Calculated properties

Calculations on Sn2Ga3PtCa3 [P-62m] with PET-MAD-S 1.6 (machine-learned potential) yield a C44 of 44.89 GPa, a VRH Poisson's ratio of 0.275, a longitudinal wave velocity of the polycrystalline aggregate of 3.992 km s⁻¹, a transverse wave speed cT in a polycrystalline solid of 2.225 km s⁻¹ and a Debye temperature from elastic constants of 260.2 K.

With HISS, we obtain for the (10-10) surface of Zn2Al7 [P-31m] (12.7 Å film) (remark: doubtful: it includes the strain energy of another functional's geometry) a surface formation energy of 1.0 J m⁻².

With DFT-HSE06, we obtain for the (100) facet of CoRu3Sc4 [I4/mmm] (11.1 Å film) a calculated band-gap energy of 0.0 eV.

Calculations on the (110) surface of ZrTi2C3 [I4/mmm] (8.9 Å film) with DFT-HSE06 (remark: doubtful: it includes the strain energy of another functional's geometry) yield a surface formation energy of 1.6 J m⁻².

Calculations on Vac_Ge^{0} in CoFe4Ge2 [R-3m] (28-atom cell) with DFT-r2SCAN yield a mean radial displacement of the defect's first coordination shell (positive outward) of -0.046 Å and a largest displacement of a host atom of 0.219 Å.

Calculations on F_i^{0} in NiLaO6At [P312] (27-atom cell) with DFT-r2SCAN yield a cell spin magnetic moment of 1 μ_B and a highest spin moment of any atom of 0.141 μ_B.

With DFT-r2SCAN, we obtain for Bi_Sb in Cu5Sb [C2/m] (1 in 6) a N(E) within ~0.4 eV of EF of 0.263 states/eV per atom.

Calculations on HCrO2 [Cc] with MS-PBEl yield a highest spin moment of any atom of 2.818 μ_B.

With DFT (LDA), we obtain for ScHfPd6 [P63/mmc] a N(E) within ~0.4 eV of EF of 0.486 states/eV per atom.

Calculations on As substituting for Ta in L12 TaCo3 [Pm-3m] (1 in 8) with DFT-PBEsol yield a substitution energy of 1.1 eV.

Calculations on Y substituting for Ru in B2 TiRu [Pm-3m] (1 in 16) with HSE12 yield a N(E) within ~0.4 eV of EF of 0.288 states/eV per atom.

Calculations on S_Te (next to 1 Ge and 2 Sb) in a sheet of GeSbTe3 (8.33% S) with DFT-PBEsol yield a N(E) within ~0.4 eV of EF of 0.489 states/eV per atom.

With r2SCAN+rVV10, we obtain for the (001) surface of GeO2 [C2/m] (19.6 Å film) (remark: doubtful: the cell isn't fully relaxed) an E_vac − E_CBM of 5.4 eV.

With DFT-r2SCAN, we obtain for Pb_In in InAu2Hf2 [P4_2/mnm] (1 in 8) an a-axis lattice constant of 7.570 Å, a lattice constant c of 6.971 Å, an average nearest-neighbor distance at the 14-coordinate dopant site of 3.286 Å and a ΔV_atom/V_atom of 0.470 %.

Calculations on substitutional vanadium on the hafnium site in barium hafnium sulfide [Cmmm] (1 in 6) with DFT-r2SCAN yield an a-axis lattice constant of 6.919 Å, a lattice constant b of 14.49 Å, a lattice constant c of 4.892 Å, an average nearest-neighbor distance at the 6-coordinate dopant site of 2.420 Å and a ΔV_atom/V_atom of -2.037 %.

With EAM (force field), we obtain for Al8Cu [I4/mmm] (remark: without LO-TO splitting) a maximum zone-center phonon frequency (no LO-TO splitting) of 340 cm^-1.